Relaxed structures from a DFT study of these cases:
- an O vacancy with 2 La in place of 2 Hf beside it near the interface of amorphous HfO2 on amorphous SiO2
- an O vacancy near the interface of amorphous HfO2 on amorphous SiO2

They can include metastable forms and reference structures, such as a clean host or a free molecule. Learned potentials proposed many of the starting structures, and made any amorphous part.

A periodic cell (Hf38La2O149Si35, charge -2), relaxed in r2SCAN:
224
Lattice="11 0 0 0 11 0 0 0 24.3671" pbc="T T T"
O 7.025 3.678 0.038
Si 7.995 2.37 0.179
Hf 8.075 7.321 0.211
Hf 3.373 10.804 0.163
O 1.289 3.241 0.53
O 0.877 8.757 0.636
O 7.03 1.253 0.893
Hf 4.363 7.63 0.872
O 9.317 2.793 1.05
O 1.695 0.33 1.156
Hf 10.611 4.577 1.168
O 6.286 8.002 1.213
O 9.07 8.692 1.418
Hf 10.871 10.492 1.438
O 8.754 5.787 1.492
Hf 7.288 10.087 1.482
O 4.024 0.93 1.804
O 3.527 9.325 1.813
O 9.004 0.142 1.994
Hf 2.257 2.114 2.088
O 0.67 5.856 2.255
O 3.473 6.717 2.409
O 4.167 3.402 2.47
Hf 5.669 1.974 2.665
O 0.148 1.33 2.771
O 5.892 10.814 2.896
O 7.406 3.01 2.959
O 0.235 9.197 3.018
Hf 9.254 1.882 3.131
O 9.855 4.093 3.222
Hf 1.655 7.647 3.16
Hf 7.934 4.971 3.3
O 7.569 9.133 3.301
O 1.489 3.427 3.401
Hf 9.385 8.331 3.432
Hf 3.803 10.464 3.469
O 6.023 5.514 3.604
Hf 4.054 5.109 3.658
O 2.528 0.964 3.845
Hf 0.414 5.004 4.319
O 8.447 6.701 4.343
O 2.845 8.741 4.333
O 8.202 0.599 4.386
O 10.984 7.145 4.387
O 2.229 5.99 4.524
O 5.299 1.682 4.559
Hf 6.752 10.056 4.892
Hf 1.198 1.964 5.043
O 10.045 2.28 5.151
O 3.814 3.852 5.208
O 4.776 10.123 5.16
O 9.3 9.143 5.346
O 7.731 4.46 5.415
O 6.235 8.112 5.425
O 0.338 0.149 5.64
O 4.535 6.206 5.582
O 1.253 3.903 5.819
Hf 6.6 6.187 5.807
O 10.214 5.335 6.008
Hf 9.264 0.352 6.091
Hf 4.176 8.303 6.07
Hf 9.847 7.306 6.209
Hf 4.433 2.216 6.306
O 2.477 1.612 6.527
Hf 9.204 3.581 6.643
Hf 2.751 5.132 6.57
O 7.407 10.587 6.748
O 2.89 9.593 7.002
O 8.364 1.835 7.13
O 8.108 6.85 7.114
O 0.426 8.115 7.18
Hf 1.026 10.113 7.185
O 3.105 6.992 7.394
O 4.895 0.557 7.474
O 5.959 2.897 7.47
O 3.581 3.776 7.804
O 5.115 8.712 7.825
O 10.097 10.673 7.881
O 10.828 3.108 7.968
O 5.905 5.804 8.026
O 1.265 5.462 8.119
Hf 6.75 1.023 8.217
O 8.695 4.34 8.422
Hf 1.619 7.393 8.792
O 1.829 10.997 8.764
Hf 3.839 10.387 8.854
La 1.994 2.241 8.986
Hf 7.784 6.066 9.033
Hf 5.169 3.995 9.146
Hf 10.709 4.623 9.245
O 9.781 6.522 9.332
Hf 4.887 7.4 9.274
O 3.143 8.45 9.542
O 8.399 1.067 9.711
O 0.318 8.962 9.681
O 5.965 10.526 9.684
O 6.14 2.286 9.846
O 6.92 7.699 9.804
Hf 10.056 10.819 9.833
O 3.826 5.802 9.913
O 6.855 4.688 10.268
O 1.129 3.814 10.541
O 0.179 1.212 10.575
O 1.127 6.441 10.587
O 3.815 3.502 10.683
Hf 7.887 2.878 10.764
O 8.99 9.347 10.813
O 9.655 3.839 10.897
Hf 10.401 7.697 10.958
Hf 6.951 9.4 10.984
O 3.551 10.402 11.164
Hf 2.588 5.05 11.335
O 5.034 8.264 11.283
La 4.553 1.472 11.584
Hf 0.01 2.619 12.012
O 8.908 6.693 11.975
Si 3.976 9.193 12.109
O 9.077 1.75 12.303
O 2.208 1.952 12.294
O 7.124 10.962 12.263
O 6.771 2.516 12.487
O 0.254 7.985 12.688
Si 7.699 1.264 13.002
O 3.4 5.805 13.019
O 7.159 8.288 12.981
O 0.795 4.288 13.105
O 2.843 8.524 13.072
O 5.015 9.801 13.295
Si 8.293 7.145 13.364
Si 1.785 1.391 13.749
O 0.225 1.715 13.838
O 2.064 10.816 13.908
Si 6.003 8.771 14.069
O 7.588 5.957 14.21
Si 10.938 7.676 14.22
O 5.231 7.389 14.348
O 9.477 4.188 14.397
Si 4.237 6.079 14.353
O 9.329 7.895 14.384
Si 2.25 9.309 14.376
Si 0.081 4.608 14.512
O 7.672 1.02 14.599
O 5.03 4.68 14.641
O 2.756 2.118 14.834
O 0.266 6.196 14.758
O 0.893 8.707 15.024
Si 8.264 4.881 15.218
O 6.878 9.519 15.217
O 3.334 9.278 15.588
Si 7.635 10.887 15.739
O 3.443 6.347 15.772
O 0.547 3.894 15.893
O 7.138 3.891 15.851
Si 5.52 3.954 16.002
O 4.896 2.472 16.217
Si 3.35 2.003 16.319
O 9.144 10.786 16.348
O 8.958 5.656 16.454
O 3.143 0.527 16.908
O 0.271 1.377 16.854
O 6.733 0.348 16.997
Si 3.335 9.951 17.048
Si 0.839 2.902 17.117
Si 4.227 6.268 17.196
O 2.448 2.914 17.309
O 4.937 4.8 17.274
O 5.5 7.269 17.337
Si 9.992 0.588 17.485
O 4.755 9.75 17.73
O 2.309 9.199 18.043
Si 8.939 5.737 18.052
Si 6.146 10.387 18.143
O 9.123 1.743 18.256
O 3.199 6.674 18.375
O 7.068 9.083 18.431
O 0.167 3.373 18.52
O 10.278 6.474 18.551
O 7.713 6.589 18.566
Si 6.485 7.574 18.589
O 10.409 10.538 18.645
O 8.724 4.28 18.699
Si 9.674 3.045 19.068
Si 2.592 8.002 19.108
O 5.957 0.247 19.475
O 1.224 7.61 19.793
Si 10.693 7.197 19.932
O 5.796 7.284 20.015
Si 9.883 10.164 20.138
O 9.855 8.553 20.246
O 3.572 8.521 20.303
O 8.393 10.724 20.398
Si 7.001 0.486 20.67
O 9.65 2.845 20.68
O 7.19 2.073 20.783
O 10.512 6.138 21.142
Si 4.668 7.632 21.115
O 10.856 10.875 21.213
Si 8.333 2.84 21.632
O 3.91 6.304 21.64
O 7.794 4.318 21.975
O 6.325 10.933 22.01
O 5.426 8.474 22.285
O 0.968 1.865 22.585
O 5.201 4.264 22.616
Si 0.409 0.326 22.666
O 2.593 4.123 22.716
Si 10.678 6.557 22.709
O 1.031 7.506 22.684
Si 3.864 5.168 22.825
O 1.705 10.273 22.936
O 8.533 2.033 23.029
Si 6.187 9.706 23.028
Si 6.685 4.643 23.134
O 9.426 7.42 23.168
Si 2.016 2.783 23.457
O 6.796 6.166 23.558
Si 1.605 8.696 23.587
O 10.791 5.29 23.708
O 3.215 8.643 23.803
O 7.564 9.325 23.772
O 10.433 0.031 23.885
O 3.203 1.762 23.875
O 3.924 5.958 24.218
O 5.33 10.247 24.301

A periodic cell (Hf38La2O149Si35, charge -1, net moment 1 μB), relaxed in r2SCAN:
224
Lattice="11 0 0 0 11 0 0 0 24.3671" pbc="T T T"
O 7.035 3.671 0.057
Si 8.009 2.366 0.186
Hf 8.076 7.323 0.209
Hf 3.374 10.793 0.175
O 1.277 3.254 0.54
O 0.893 8.749 0.664
O 7.043 1.247 0.905
Hf 4.372 7.627 0.869
O 9.327 2.788 1.069
O 1.702 0.326 1.187
Hf 10.623 4.577 1.166
O 6.29 8.008 1.228
O 9.069 8.691 1.431
O 8.757 5.788 1.502
Hf 7.288 10.075 1.485
Hf 10.88 10.492 1.454
O 4.044 0.92 1.815
O 3.528 9.322 1.824
O 9.009 0.131 2.015
Hf 2.287 2.122 2.069
O 0.68 5.858 2.261
O 3.475 6.716 2.411
O 4.183 3.402 2.468
Hf 5.683 1.969 2.656
O 0.151 1.324 2.812
O 5.893 10.804 2.913
O 7.41 3.017 2.963
O 0.235 9.198 3.04
Hf 9.255 1.875 3.134
O 9.86 4.093 3.234
Hf 1.65 7.648 3.152
Hf 7.947 4.968 3.281
O 7.561 9.127 3.316
O 1.505 3.428 3.393
Hf 9.38 8.338 3.439
Hf 3.807 10.464 3.475
Hf 4.059 5.115 3.643
O 6.032 5.52 3.618
O 2.541 0.967 3.837
Hf 0.424 4.997 4.316
O 2.86 8.726 4.344
O 8.194 0.599 4.4
O 8.433 6.701 4.357
O 10.974 7.137 4.385
O 2.233 5.99 4.533
O 5.326 1.682 4.561
Hf 6.738 10.071 4.89
Hf 1.192 1.95 5.017
O 10.04 2.266 5.164
O 3.834 3.865 5.207
O 4.759 10.15 5.201
O 7.734 4.449 5.419
O 9.288 9.147 5.367
O 6.22 8.13 5.457
O 4.533 6.22 5.575
O 0.341 0.139 5.681
O 1.263 3.887 5.814
Hf 6.599 6.192 5.768
O 10.222 5.322 6.015
Hf 9.257 0.353 6.098
Hf 4.162 8.302 6.063
Hf 9.839 7.29 6.2
Hf 4.445 2.232 6.28
O 2.494 1.621 6.491
Hf 9.189 3.58 6.628
Hf 2.758 5.127 6.557
O 7.355 10.618 6.76
O 2.857 9.549 7.029
O 8.372 1.833 7.149
O 8.098 6.838 7.103
O 0.421 8.093 7.175
Hf 0.995 10.091 7.227
O 3.137 6.968 7.431
O 5.976 2.901 7.477
O 4.785 0.66 7.624
O 3.596 3.761 7.796
O 5.072 8.748 7.867
O 10.08 10.681 7.906
O 10.852 3.086 7.992
O 5.891 5.809 8.031
O 1.27 5.443 8.112
Hf 6.744 1.022 8.232
O 8.708 4.336 8.418
Hf 1.606 7.366 8.781
O 1.886 10.995 8.771
La 1.97 2.244 8.905
Hf 3.844 10.289 8.858
Hf 7.792 6.069 9.011
Hf 5.175 4.014 9.144
Hf 10.7 4.619 9.246
O 9.782 6.528 9.32
Hf 4.88 7.362 9.279
O 3.123 8.405 9.582
O 8.371 1.097 9.71
O 0.313 8.971 9.658
O 5.986 10.509 9.678
O 6.911 7.68 9.799
O 6.068 2.273 9.878
O 3.85 5.758 9.943
Hf 10.016 10.828 9.852
O 6.86 4.676 10.252
O 1.122 3.774 10.504
O 0.186 1.191 10.564
O 3.782 3.441 10.627
O 1.117 6.412 10.583
Hf 7.869 2.877 10.769
O 8.975 9.34 10.813
O 9.642 3.826 10.895
Hf 10.398 7.707 10.953
Hf 6.937 9.376 10.995
O 3.604 10.421 11.152
Hf 2.559 5.016 11.339
O 5.034 8.251 11.275
La 4.561 1.505 11.67
Hf 0.009 2.604 11.992
O 8.925 6.7 11.988
Si 3.988 9.191 12.103
O 7.114 10.961 12.245
O 9.074 1.734 12.285
O 2.231 1.95 12.288
O 6.765 2.499 12.506
O 0.255 8.042 12.666
Si 7.709 1.242 13.004
O 0.825 4.285 13.049
O 3.406 5.78 12.994
O 7.163 8.281 12.993
O 2.849 8.53 13.056
O 5.029 9.793 13.288
Si 8.311 7.151 13.382
Si 1.796 1.394 13.746
O 0.235 1.715 13.817
O 2.087 10.82 13.894
Si 6.002 8.757 14.083
O 7.618 5.967 14.243
Si 10.954 7.698 14.198
O 9.496 4.179 14.315
Si 4.234 6.057 14.338
O 5.223 7.373 14.336
O 9.349 7.917 14.387
Si 2.274 9.314 14.373
Si 0.097 4.612 14.457
O 7.683 0.991 14.593
O 5.037 4.662 14.619
O 0.282 6.2 14.68
O 2.785 2.13 14.807
O 0.92 8.706 15.016
Si 8.302 4.846 15.199
O 6.872 9.508 15.233
O 3.365 9.287 15.577
O 3.416 6.319 15.74
O 0.566 3.897 15.831
O 7.152 3.874 15.822
Si 7.639 10.874 15.754
Si 5.533 3.956 15.992
O 4.888 2.483 16.229
Si 3.338 2.015 16.315
O 9.07 5.534 16.439
O 9.146 10.786 16.366
O 0.248 1.408 16.842
O 3.079 0.534 16.875
O 6.737 0.363 16.997
Si 3.323 9.964 17.041
Si 0.819 2.933 17.089
O 4.969 4.837 17.247
Si 4.18 6.265 17.179
O 2.43 2.936 17.288
O 5.374 7.352 17.346
Si 9.983 0.614 17.496
O 4.729 9.839 17.757
Si 8.926 5.733 18.024
O 2.309 9.165 18.009
Si 6.138 10.427 18.16
O 9.11 1.774 18.256
O 7.645 6.598 18.332
O 3.122 6.61 18.351
O 7.029 9.1 18.443
O 0.129 3.436 18.473
Si 6.441 7.588 18.546
O 10.223 6.514 18.561
O 10.417 10.578 18.663
O 8.686 4.319 18.757
Si 9.657 3.08 19.067
Si 2.576 7.969 19.082
O 5.971 0.297 19.486
O 1.204 7.633 19.792
Si 10.673 7.221 19.936
O 5.839 7.236 20.003
O 3.599 8.471 20.248
Si 9.886 10.188 20.151
O 9.841 8.577 20.259
O 8.401 10.757 20.41
Si 7.011 0.517 20.687
O 9.667 2.859 20.68
O 7.199 2.103 20.814
O 10.507 6.154 21.144
Si 4.696 7.608 21.086
O 10.866 10.876 21.235
Si 8.359 2.859 21.646
O 3.935 6.292 21.64
O 7.823 4.335 22.007
O 6.335 10.947 22.023
O 5.433 8.48 22.253
O 0.982 1.865 22.6
O 5.215 4.253 22.631
Si 0.415 0.329 22.683
O 2.603 4.123 22.726
Si 10.68 6.561 22.71
O 1.033 7.508 22.698
Si 3.88 5.163 22.828
O 8.561 2.042 23.041
Si 6.188 9.704 23.017
O 1.713 10.276 22.966
Si 6.696 4.638 23.151
O 9.431 7.425 23.178
Si 2.016 2.794 23.471
O 6.789 6.162 23.585
Si 1.61 8.691 23.605
O 10.791 5.293 23.711
O 3.221 8.638 23.812
O 7.559 9.318 23.775
O 10.444 0.035 23.908
O 3.191 1.785 23.95
O 3.932 5.956 24.223
O 5.328 10.236 24.297

A periodic cell (Hf38La2O149Si35), relaxed in r2SCAN:
224
Lattice="11 0 0 0 11 0 0 0 24.3671" pbc="T T T"
O 7.002 3.653 0.057
Si 7.987 2.358 0.189
Hf 8.055 7.316 0.188
Hf 3.364 10.776 0.212
O 1.232 3.268 0.543
O 0.878 8.754 0.676
O 7.042 1.239 0.946
Hf 4.35 7.598 0.896
O 9.303 2.79 1.076
Hf 10.613 4.58 1.18
O 6.264 7.998 1.229
O 1.707 0.316 1.254
O 9.037 8.668 1.441
O 8.729 5.772 1.486
Hf 7.277 10.061 1.492
Hf 10.884 10.489 1.468
O 4.068 0.904 1.83
O 3.519 9.311 1.861
O 9.011 0.111 2.035
Hf 2.331 2.156 2.03
O 0.634 5.901 2.298
O 4.189 3.383 2.487
O 3.454 6.696 2.454
Hf 5.684 1.952 2.7
O 0.141 1.363 2.858
O 7.394 3.01 2.991
O 0.21 9.182 3.049
O 5.884 10.793 2.963
Hf 9.217 1.867 3.129
O 9.842 4.1 3.243
Hf 7.931 4.974 3.249
Hf 1.624 7.655 3.177
O 1.511 3.477 3.346
O 7.534 9.111 3.318
Hf 9.348 8.32 3.447
Hf 3.808 10.469 3.498
O 6.006 5.478 3.635
Hf 4.031 5.089 3.671
O 2.571 1.008 3.831
Hf 0.391 5.016 4.329
O 8.408 6.676 4.329
O 8.165 0.592 4.412
O 10.964 7.168 4.442
O 2.845 8.732 4.388
O 5.305 1.674 4.622
O 2.207 5.99 4.587
Hf 1.107 1.945 4.897
Hf 6.736 10.044 4.908
O 9.992 2.276 5.162
O 3.756 3.805 5.232
O 4.747 10.144 5.253
O 7.729 4.433 5.445
O 6.189 8.097 5.444
O 9.192 9.134 5.389
O 0.248 0.102 5.462
O 4.521 6.16 5.585
O 1.217 3.83 5.799
Hf 6.611 6.157 5.77
O 10.207 5.355 6.028
Hf 4.165 8.241 6.043
Hf 9.243 0.352 6.096
Hf 4.354 2.187 6.298
Hf 9.879 7.356 6.253
O 2.308 1.375 6.5
Hf 9.2 3.602 6.623
Hf 2.712 5.116 6.566
O 7.335 10.63 6.791
O 8.093 6.847 7.096
O 2.887 9.444 7.11
Hf 1.196 10.401 7.067
O 8.371 1.851 7.157
O 0.422 8.323 7.153
O 5.912 2.869 7.468
O 3.193 6.928 7.485
O 4.657 0.741 7.794
O 3.514 3.708 7.809
O 5.094 8.696 7.87
O 10.307 10.862 7.876
O 10.903 3.131 8.038
O 1.191 5.574 8.006
O 5.891 5.775 8.028
Hf 6.759 1.029 8.249
O 8.744 4.348 8.431
Hf 1.583 7.503 8.685
O 2.045 0.003 8.834
Hf 3.948 10.176 8.848
La 1.896 2.24 8.931
Hf 7.786 6.064 8.992
Hf 5.161 3.968 9.147
Hf 10.72 4.693 9.247
O 9.776 6.597 9.266
Hf 4.879 7.308 9.296
O 3.134 8.379 9.64
O 6.086 10.449 9.554
O 8.385 1.116 9.68
O 0.318 9.036 9.75
O 6.892 7.641 9.82
Hf 10.095 10.822 9.829
O 6.015 2.224 9.941
O 3.912 5.687 9.988
O 6.85 4.626 10.217
O 1.119 3.809 10.513
O 1.115 6.41 10.462
O 0.206 1.209 10.58
O 3.747 3.369 10.627
Hf 7.886 2.862 10.754
O 8.993 9.365 10.806
O 9.634 3.853 10.897
Hf 10.391 7.699 10.94
Hf 6.973 9.391 10.958
O 3.79 10.621 11.102
O 5.046 8.351 11.242
Hf 2.526 5.074 11.329
O 8.855 6.719 11.902
La 4.588 1.71 11.956
Hf 10.995 2.649 12.006
Si 4.03 9.328 12.059
O 7.06 0.023 12.185
O 9.087 1.718 12.262
O 2.205 1.992 12.311
O 6.812 2.545 12.559
O 0.325 7.763 12.641
O 2.824 8.674 12.922
Si 7.73 1.237 12.999
O 3.37 5.807 12.997
O 7.154 8.313 12.968
O 0.792 4.32 13.078
Si 8.285 7.151 13.321
O 5.028 9.846 13.312
Si 1.76 1.435 13.771
O 0.207 1.772 13.841
O 2.044 10.868 13.904
Si 5.995 8.77 14.07
O 7.591 5.965 14.177
Si 10.968 7.613 14.188
Si 4.224 6.068 14.336
O 5.203 7.388 14.289
O 9.363 7.886 14.302
Si 2.253 9.343 14.308
O 9.485 4.201 14.361
Si 0.089 4.597 14.518
O 7.714 0.94 14.575
O 5.009 4.654 14.595
O 2.822 2.146 14.782
O 0.285 6.172 14.822
O 0.898 8.715 14.916
Si 8.269 4.889 15.193
O 6.884 9.481 15.229
O 3.337 9.264 15.514
O 7.137 3.89 15.796
O 3.441 6.336 15.752
Si 7.668 10.837 15.755
O 0.553 3.838 15.868
Si 5.524 3.947 15.972
O 4.917 2.455 16.182
Si 3.367 1.994 16.3
O 8.956 5.651 16.435
O 9.175 10.742 16.359
O 3.125 0.503 16.823
O 0.285 1.345 16.857
O 6.767 0.333 16.995
Si 3.341 9.928 16.989
Si 0.843 2.872 17.121
O 4.936 4.789 17.236
Si 4.209 6.25 17.19
O 2.458 2.894 17.285
O 5.464 7.267 17.348
Si 10.01 0.557 17.504
O 4.764 9.769 17.666
Si 8.928 5.721 18.04
O 2.328 9.159 17.981
Si 6.15 10.378 18.135
O 9.135 1.718 18.258
O 3.166 6.629 18.362
O 7.052 9.062 18.436
O 0.172 3.355 18.516
O 7.685 6.557 18.537
O 10.257 6.463 18.555
Si 6.468 7.553 18.593
O 8.725 4.257 18.673
O 10.428 10.522 18.675
Si 9.674 3.028 19.065
Si 2.583 7.981 19.078
O 5.953 0.234 19.469
O 1.205 7.633 19.77
Si 10.684 7.191 19.929
O 5.798 7.258 20.029
Si 9.878 10.146 20.161
O 3.571 8.498 20.268
O 9.834 8.535 20.264
O 8.392 10.721 20.407
Si 6.994 0.476 20.668
O 9.64 2.839 20.681
O 7.18 2.063 20.793
O 10.53 6.133 21.148
Si 4.657 7.623 21.109
O 10.85 10.84 21.256
Si 8.325 2.827 21.637
O 3.894 6.307 21.663
O 7.786 4.302 21.998
O 6.317 10.926 22.013
O 5.396 8.475 22.291
O 0.987 1.852 22.597
O 5.182 4.251 22.63
Si 0.411 0.319 22.689
O 2.577 4.122 22.733
Si 10.675 6.561 22.71
O 1.024 7.516 22.707
Si 3.852 5.163 22.836
O 8.527 2.02 23.044
Si 6.165 9.703 23.028
O 1.717 10.279 22.991
Si 6.668 4.62 23.146
O 9.416 7.419 23.165
Si 1.982 2.804 23.482
O 6.773 6.143 23.582
Si 1.6 8.691 23.62
O 10.787 5.309 23.734
O 7.539 9.315 23.787
O 10.452 0.045 23.93
O 3.209 8.633 23.853
O 3.141 1.82 24.059
O 3.908 5.937 24.245
O 5.319 10.258 24.311

A periodic cell (Hf38La2O149Si35, charge +1, net moment 1 μB), relaxed in r2SCAN:
224
Lattice="11 0 0 0 11 0 0 0 24.3671" pbc="T T T"
O 7.006 3.646 0.088
Si 7.982 2.341 0.193
Hf 8.023 7.332 0.189
Hf 3.336 10.778 0.2
O 1.228 3.252 0.616
O 0.896 8.686 0.763
O 7.015 1.226 0.933
Hf 4.338 7.598 0.872
O 9.295 2.759 1.095
Hf 10.545 4.566 1.133
O 1.652 0.306 1.244
O 6.245 8.026 1.252
O 8.713 5.761 1.481
O 9.011 8.67 1.467
Hf 7.235 10.065 1.499
Hf 10.837 10.468 1.494
O 3.515 9.31 1.834
O 3.984 0.907 1.871
O 8.968 0.106 2.068
Hf 2.239 2.093 2.115
O 0.635 5.795 2.294
O 3.4 6.701 2.42
O 4.114 3.385 2.51
Hf 5.633 1.961 2.673
O 0.105 1.292 2.904
O 7.362 2.996 2.987
O 5.838 10.815 2.956
Hf 1.566 7.64 3.129
O 0.172 9.198 3.101
Hf 9.199 1.848 3.173
O 9.8 4.067 3.247
Hf 7.896 4.954 3.227
O 7.498 9.156 3.364
Hf 9.298 8.355 3.473
Hf 3.754 10.43 3.489
O 1.481 3.36 3.565
Hf 4.003 5.123 3.626
O 5.976 5.511 3.601
O 2.461 0.885 3.869
Hf 0.354 4.959 4.3
O 8.342 6.688 4.323
O 2.818 8.684 4.347
O 10.895 7.103 4.366
O 8.177 0.58 4.476
O 5.319 1.701 4.606
O 2.161 5.945 4.576
Hf 6.657 10.124 4.918
Hf 1.105 1.781 5.071
O 9.996 2.241 5.215
O 3.805 3.895 5.246
O 4.661 10.195 5.274
O 7.662 4.443 5.417
O 9.242 9.123 5.45
O 4.475 6.267 5.529
O 6.148 8.176 5.472
Hf 6.559 6.232 5.689
O 1.223 3.808 5.892
O 0.291 0.09 5.982
O 10.202 5.267 6.003
Hf 4.083 8.325 6.059
Hf 9.207 0.312 6.197
Hf 9.859 7.269 6.199
Hf 4.424 2.278 6.294
O 2.511 1.64 6.469
Hf 9.074 3.586 6.607
Hf 2.784 5.181 6.557
O 7.23 10.677 6.803
O 8.075 6.801 7.045
O 8.336 1.837 7.172
O 0.442 7.994 7.16
O 2.729 9.451 7.158
O 5.963 2.934 7.539
O 3.259 6.923 7.525
Hf 0.849 9.997 7.612
O 3.576 3.792 7.816
O 4.614 0.837 7.882
O 10.896 3.161 7.872
O 5.042 8.768 7.876
O 5.863 5.813 8.024
O 1.272 5.433 8.055
O 9.934 10.743 8.155
Hf 6.688 1.079 8.278
O 8.72 4.296 8.49
La 1.945 2.264 8.818
Hf 1.68 7.319 8.796
Hf 3.89 10.207 8.839
O 2.017 0.029 8.894
Hf 7.783 6.091 8.93
Hf 5.112 4.038 9.187
Hf 10.713 4.687 9.257
O 9.774 6.557 9.253
Hf 4.885 7.335 9.278
O 0.451 8.896 9.512
O 6.144 10.481 9.564
O 8.266 1.433 9.666
O 3.157 8.395 9.684
O 6.929 7.678 9.755
O 5.953 2.321 10.029
O 3.832 5.753 9.978
Hf 9.734 0.191 10.068
O 6.799 4.771 10.262
O 0.265 1.286 10.452
O 1.134 3.777 10.453
O 1.058 6.347 10.526
O 3.749 3.432 10.699
Hf 7.819 3.099 10.783
O 9.025 9.419 10.807
Hf 10.397 7.785 10.87
O 9.669 3.86 10.956
Hf 6.956 9.355 10.956
O 3.848 10.627 11.116
O 5.083 8.335 11.242
Hf 2.514 5.027 11.391
O 8.928 6.753 11.881
La 4.636 1.717 11.981
Hf 0.073 2.627 11.969
O 7.048 0.036 12.114
O 9.242 1.423 12.093
Si 4.071 9.322 12.065
O 2.239 1.956 12.288
O 7.025 2.562 12.589
O 0.301 8.002 12.568
Si 7.858 1.165 12.917
O 2.87 8.669 12.929
O 0.896 4.314 13.004
O 3.413 5.814 12.996
O 7.187 8.298 12.959
Si 8.342 7.158 13.308
O 5.084 9.826 13.311
Si 1.804 1.434 13.768
O 0.256 1.808 13.824
O 2.063 10.867 13.904
Si 10.998 7.688 14.113
Si 6.042 8.751 14.084
O 7.673 5.949 14.151
O 9.553 4.173 14.26
Si 4.261 6.058 14.339
O 5.255 7.369 14.312
O 9.396 7.919 14.293
Si 2.302 9.348 14.314
Si 0.149 4.613 14.433
O 7.864 0.856 14.49
O 5.049 4.641 14.579
O 0.325 6.202 14.624
O 2.88 2.157 14.754
O 0.954 8.704 14.918
Si 8.347 4.844 15.143
O 6.95 9.457 15.227
O 3.392 9.286 15.509
O 3.444 6.312 15.733
Si 7.755 10.816 15.728
O 0.618 3.906 15.806
O 7.189 3.872 15.751
Si 5.575 3.954 15.965
O 4.936 2.475 16.205
Si 3.38 2.015 16.297
O 9.098 5.541 16.387
O 9.244 10.744 16.376
O 3.068 0.525 16.799
O 0.289 1.424 16.83
O 6.836 0.355 16.935
Si 3.359 9.958 16.984
Si 0.853 2.948 17.085
O 5.022 4.843 17.212
Si 4.186 6.249 17.186
O 2.47 2.943 17.257
O 5.331 7.377 17.391
Si 10.044 0.614 17.508
O 4.785 9.9 17.653
Si 8.928 5.742 17.978
O 2.38 9.126 17.957
Si 6.194 10.446 18.105
O 9.149 1.773 18.245
O 3.099 6.547 18.344
O 7.622 6.584 18.254
O 7.039 9.099 18.438
O 0.154 3.45 18.462
O 10.207 6.538 18.537
Si 6.445 7.589 18.554
O 8.703 4.323 18.707
O 10.486 10.604 18.695
Si 9.673 3.092 19.053
Si 2.592 7.938 19.052
O 6.013 0.332 19.418
O 1.204 7.657 19.761
Si 10.674 7.237 19.91
O 5.887 7.224 20.031
O 3.624 8.426 20.215
Si 9.904 10.199 20.16
O 9.841 8.588 20.254
O 8.421 10.782 20.392
Si 7.016 0.518 20.655
O 9.649 2.886 20.672
O 7.184 2.102 20.831
O 10.507 6.169 21.122
Si 4.705 7.575 21.084
O 10.859 10.862 21.285
Si 8.347 2.862 21.649
O 3.936 6.264 21.651
O 7.801 4.33 22.042
O 6.322 10.905 21.965
O 5.398 8.453 22.282
Si 0.373 0.311 22.74
O 0.932 1.85 22.686
O 5.181 4.216 22.665
Si 10.643 6.554 22.692
O 0.986 7.512 22.74
O 2.562 4.108 22.773
Si 3.853 5.138 22.841
Si 6.15 9.704 23.001
O 8.551 2.039 23.052
O 1.671 10.261 23.059
Si 6.661 4.612 23.177
O 9.385 7.4 23.174
Si 1.97 2.793 23.533
O 6.734 6.134 23.634
O 10.754 5.277 23.695
Si 1.576 8.663 23.67
O 3.191 8.618 23.843
O 7.512 9.319 23.795
O 3.137 1.791 24.048
O 10.392 10.987 23.956
O 3.898 5.931 24.241
O 5.287 10.275 24.27
